DFT results

1. Hf0.5Zr0.5O2 (orthorhombic, (100) orientation) on SiO2 (amorphous), Hf atom (bonded to 6 O at 1.99 to 2.31 Å; 5.5 Å from the defect's centre; 1.4 Å into the orthorhombic Hf0.5Zr0.5O2 from the interface) at an O vacancy with added 2 H (charge +4; 0.4 Å into the amorphous SiO2 from the interface) in a stack: PBEsol ΔSCF on HSE06 geometries (remark: atoms' shifts narrowly missed their lab check; one small model of the interface; the alloy is an ordered stand-in; the passivant doesn't stay bonded at the defect; the frozen core made Hf's shifts 21% too large in test molecules) ΔBE Hf 4f vs. the mean reference line in pristine orthorhombic Hf0.5Zr0.5O2 0.78 eV, ground-state part of the Hf 4f core-level binding-energy shift vs. the average line in pristine orthorhombic Hf0.5Zr0.5O2 0.65 eV, Hf 4f ΔBE, final-state part (ref. mean line inside defect-free o-Hf0.5Zr0.5O2) 0.13 eV
2. amorphous In2O3 with an amorphous HfO2 overlayer, Hf atom (bonded to 6 O at 2.00 to 2.20 Å; 3.0 Å from the defect's centre; 0.5 Å into the amorphous HfO2 from the interface) at an O vacancy with added N (charge +5; 0.4 Å into the amorphous In2O3 from the interface) in a stack: r2SCAN ΔSCF on HSE06 geometries (remark: atoms' shifts narrowly missed their lab check; one small model of the interface; includes a wider rearrangement of the stack; an unsure alignment; atoms move off their sites; the passivant doesn't stay bonded at the defect; a lower structure may be missing; the frozen core made Hf's shifts 21% too large in test molecules) Hf 4f core-electron binding energy shift (ΔCEBE), zeroed at the interior average of the amorphous HfO2 film without the defect 0.08 eV
3. (001) silicon with HfO2 over a nitrogen-containing SiO2 interlayer, Hf atom (bonded to 5 O at 1.97 to 2.29 Å and 1 N at 2.25 Å; 2.1 Å into the amorphous HfO2 from the SiO2/HfO2 interface nearest the channel's upper face) in a stack: HSE06 ΔSCF (remark: atoms' shifts narrowly missed their lab check; one small model of the interface; a final state kept from drawing electrons into an empty level; the frozen core made Hf's shifts 21% too large in test molecules) ΔBE(Hf 4f) vs. the amorphous HfO2 interior mean -0.56 eV
4. amorphous InGa3Zn2O8 with an amorphous HfO2 overlayer, Hf atom (bonded to 5 O at 1.99 to 2.15 Å; 2.0 Å from the defect's centre; 0.6 Å into the amorphous HfO2 from the interface) at an O vacancy (charge 0; 2.0 Å into the amorphous HfO2 from the interface) in a stack: HSE06 ΔSCF (remark: atoms' shifts narrowly missed their lab check; one small model of the interface; this charge may be bound only by the small cell; the frozen core made Hf's shifts 21% too large in test molecules) ΔBE (Hf 4f, same atom, with defect minus without) -0.89 eV
5. m-HfO2(001) on a-SiO2, Hf atom (bonded to 5 O at 1.97 to 2.20 Å; 2.0 Å from the defect's centre; 1.8 Å into the monoclinic HfO2 from the interface) at an O vacancy (charge -2; 3.5 Å into the monoclinic HfO2 from the interface) in a stack: PBEsol ΔSCF on HSE06 geometries (remark: atoms' shifts narrowly missed their lab check; one small model of the interface; the frozen core made Hf's shifts 21% too large in test molecules) ΔBE (Hf 4f, same atom, with defect minus without) -1.91 eV, Hf 4f initial-state shift referenced to the same atom without the defect -1.10 eV, Hf 4f chemical shift due to final-state effects, relative to the same atom in the defect-free system -0.81 eV
6. baddeleyite-type HfO2, Sc–vacancy defect pair (ScHf–VO), charge +1, on the O site with 3 Hf at 2.04 to 2.14 Å, atom: Hf with 6 O at 2.02 to 2.15 Å, 2.3 Å from the defect: r2SCAN ΔSCF (remark: such values missed their lab check, which had only other elements; the frozen core may make Hf's shifts 10 to 20% too large) Hf 4f BE shift vs. pristine crystal 0.41 eV, Hf 4f initial-state CLS vs. defect-free bulk 0.38 eV, final-state term of the Hf 4f CLS (referenced to the defect-free bulk) 0.03 eV
7. Ti3AlC(001)/m-HfO2(001)/Ti3AlC(001) MIM structure, Hf atom (bonded to 4 O at 1.98 to 2.47 Å, 1 Al at 2.97 Å and 1 Ti at 3.19 Å; 3.4 Å from the defect's centre; 2.6 Å into the monoclinic HfO2(001) from the electrode's outer plane) at F on O's site (2.7 Å into the monoclinic HfO2(001) from the electrode's outer plane) in a stack: LAK ΔSCF on r2SCAN geometries (remark: atoms' shifts narrowly missed their lab check; one small model of the interface; atoms move off their sites; the stack's own moments are left out; without the defect, a final state screened by an electron from the metal, up to 1 eV under the poorly screened one; a final state screened by an electron from the metal, up to 1 eV under the poorly screened one; the frozen core made Hf's shifts 21% too large in test molecules) ΔBE (Hf 4f, same atom, with defect minus without) -0.38 eV
8. monoclinic HfO2(010) sandwiched between Mo(110) electrodes with 5.6 additional O atoms/nm², Hf atom (bonded to 6 O at 2.03 to 2.29 Å; 2.2 Å from the defect's centre; 3.2 Å into the monoclinic HfO2(010) from the electrode's outer plane) at an O vacancy (4.3 Å into the monoclinic HfO2(010) from the electrode's outer plane) in a stack: PBEsol ΔSCF on r2SCAN geometries (remark: atoms' shifts narrowly missed their lab check; one small model of the interface; a lower structure may be missing; without the defect, a final state screened by an electron from the metal, up to 1 eV under the poorly screened one; the frozen core made Hf's shifts 21% too large in test molecules) ΔBE (Hf 4f, same atom, with defect minus without) -0.45 eV, Hf 4f initial-state shift referenced to the same atom without the defect -0.31 eV, Hf 4f chemical shift due to final-state effects, relative to the same atom in the defect-free system -0.14 eV
9. HfO2 on GaN(0001), Hf atom (bonded to 4 O at 2.07 to 2.12 Å and 3 N at 2.42 to 2.61 Å; 2.6 Å from the defect's centre; 0.8 Å into the amorphous HfO2 from the interface at the N face (000-1) of GaN) at an N dangling bond (backed by three Ga) (charge -1; 0.9 Å into the GaN from the interface at the N face (000-1) of GaN) in a stack: PBEsol ΔSCF on HSE06 geometries (remark: atoms' shifts narrowly missed their lab check; one small model of the interface; the frozen core made Hf's shifts 21% too large in test molecules) Hf 4f core-electron binding energy shift (ΔCEBE), zeroed at the interior average of the amorphous HfO2 film without the defect 0.02 eV, initial-state contribution to the Hf 4f core-level shift relative to the mean line position inside defect-free amorphous HfO2 0.21 eV, core-hole relaxation contribution to the Hf 4f chemical shift vs. the defect-free a-HfO2 interior average -0.19 eV